First-principles data

| crystal | space group | system | functional | remark | result |
|---|---|---|---|---|---|
| AuCu2 | P63/mmc, hexagonal | neutral copper vacancy (6-fold site), simulation box of 36 atoms | HSE06 hybrid DFT | - | DOS within ~0.4 eV of EF 0.223 states/eV per atom |
| Sr2LaFe3O9 | P-3m1 | neutral Fe vacancy (site 1 of 2), 45-atom cell | r2SCAN+rVV10 | - | DOS within ~0.4 eV of EF 0.148 states/eV per atom; near-EF spin polarization 1.95 %; net spin magnetisation per cell 30.63 μB; maximum local spin moment 3.372 μB |
| Pt4Pd5In4 | P-1 | Al substituting for In, 1 in 8 | GGA-PBEsol | - | DOS within ~0.4 eV of EF 0.432 states/eV per atom |
| La2YGaN | P4/mmm | - | r2SCAN meta-GGA | - | DOS within ~0.4 eV of EF 0.466 states/eV per atom |
| TaSn2PtSe8 | Pm, monoclinic | neutral selenium vacancy (site 2 of 8), simulation box of 36 atoms | r2SCAN meta-GGA | doubtful: the average over energy may be far from the value at the Fermi level itself, and can even change the other way | DOS within ~0.4 eV of EF 0.231 states/eV per atom |
| Y2AuIn8 | P4/mmm | - | r2SCAN meta-GGA | - | DOS within ~0.4 eV of EF 0.389 states/eV per atom |
| TiTaCo3Cu | R3m, rhombohedral | neutral titanium-on-tantalum antisite, simulation box of 24 atoms | GGA-PBEsol | - | DOS within ~0.4 eV of EF 1.353 states/eV per atom |
| Y6As2Sb3Bi | P-1, triclinic | - | HSE06 hybrid DFT | - | DOS within ~0.4 eV of EF 0.094 states/eV per atom |
| MnAl6 | Cmcm | Cu substituting for Mn, 1 in 4 | r2SCAN meta-GGA | - | DOS within ~0.4 eV of EF 0.326 states/eV per atom |
| Ca2Y3S6 | C2/m, monoclinic | - | r2SCAN+SOC | doubtful | DOS within ~0.4 eV of EF 0.240 states/eV per atom |
| NiAgCu2 | P4/mmm, tetragonal | gold dopant on a nickel site, on 1 of 8 sublattice sites | GGA-PBEsol | - | DOS within ~0.4 eV of EF 0.639 states/eV per atom |
| SnSi4C2Ge3 | Cm | - | HSE12s | - | DOS within ~0.4 eV of EF 0.115 states/eV per atom |
| Zr2TiAu | P4/mmm | - | SG4 | - | DOS within ~0.4 eV of EF 0.926 states/eV per atom |
| RuZnSn4 | I4/mcm, tetragonal | neutral ruthenium-on-zinc antisite, simulation box of 24 atoms | HSE03 | - | DOS within ~0.4 eV of EF 0.241 states/eV per atom |
| Sr2GeAsSb | P-1, triclinic | gallium dopant on a germanium site, on 1 of 6 sublattice sites | vdW-DF2 | - | DOS within ~0.4 eV of EF 0.187 states/eV per atom |
| ZrTiVN3 | P3m1, trigonal | hafnium dopant on a zirconium site, on 1 of 4 sublattice sites | rSCAN | doubtful: the cells may differ in a second way, such as a distortion that only some of them made, so their differences needn't come from the stated change | DOS within ~0.4 eV of EF 0.495 states/eV per atom |
| Pd2AuBi | Fm-3m, cubic | antimony dopant on a bismuth site, on 1 of 8 sublattice sites | r2SCAN+SOC | - | DOS within ~0.4 eV of EF 0.375 states/eV per atom |
| AuZn4Ga | P4/mmm, tetragonal | - | rev-vdW-DF2 | - | DOS within ~0.4 eV of EF 0.246 states/eV per atom |
| Au2SnBi | P-6m2, hexagonal | lead dopant on a bismuth site, on 1 of 8 sublattice sites | r2SCAN+SOC | - | DOS within ~0.4 eV of EF 0.405 states/eV per atom |
| iridium(VI) oxide | R-3c, rhombohedral | neutral iridium vacancy, simulation box of 32 atoms | DFT-LDA | - | DOS within ~0.4 eV of EF 0.483 states/eV per atom |
| NdFe4Al8 | I4/mmm | neutral Al vacancy (14-fold site), 26-atom cell | rMS-RPBEl | - | DOS within ~0.4 eV of EF 0.616 states/eV per atom; near-EF spin polarization -19.04 %; net spin magnetisation per cell 19.25 μB; maximum local spin moment 2.775 μB |
| Zr2PdNi3Al2 | P3m1, trigonal | neutral zirconium vacancy (next to 6 Al, 7 Ni and 1 Pd), simulation box of 32 atoms | DFT-LDA | - | DOS within ~0.4 eV of EF 0.634 states/eV per atom |
| LaYSbTe | R3m, rhombohedral | bismuth dopant on an antimony site, on 1 of 7 sublattice sites | GGA-PBEsol | - | DOS within ~0.4 eV of EF 0.446 states/eV per atom |
| Ba3ZrCr2O9 | P-3m1, trigonal | neutral chromium vacancy, simulation box of 30 atoms | r2SCAN meta-GGA | - | DOS within ~0.4 eV of EF 0.309 states/eV per atom; near-EF spin polarization 64.12 %; net spin magnetisation per cell 2 μB; maximum local spin moment 1.208 μB |